Simulation summary

## amorphous In-Ga-Zn-O (In:Ga:Zn = 1:1:2), O atom (bonded to 2 In, 1 Ga and 1 Zn at 1.93 to 2.30 Å), pristine, quenched model 5
DFT-r2SCAN results
remark: such values missed their lab check; a learned potential made the glass
¹⁷O QCC (C_Q): -2.17 MHz
η (EFG): 0.39

## CCHCHCCC adsorbed on Al/Ir-terminated IrAl(110)
r2SCAN+rVV10//rev-vdW-DF2 results
remark: the same calculation in rev-vdW-DF2 missed its lab check
formation energy ΔE_f with respect to gaseous CH4 and H2: 9.28 eV

## gas-phase dissociative ionization e⁻ + Mg(SMe)2 → Mg(SMe)⁺ + SMe + 2 e⁻
PBE0-D3(BJ)//ωB97X-D3(BJ) results
remark: not checked against measurements
E_th (thermochemical, 0 K): 10.16 eV

## nitrogen-on-oxygen substitutional defect in amorphous indium-gallium-zinc oxide (In:Ga:Zn molar ratio of 2:1:3), site: O, original bond lengths: O–Zn 1.94 and 1.97 Å, O–In 2.12 and 2.27 Å
DFT-r2SCAN results
remark: a learned potential made the glass; not checked against measurements, and a related check on crystals missed; one site in one model
(+/−) level relative to the valence band maximum: 0.48 eV